DFT results

## AgCu2TeO6 (C2/c, #15)
HSE06 hybrid DFT results
calculated least direct gap: 1.79 eV
calculated band gap with spin-orbit coupling: 1.75 eV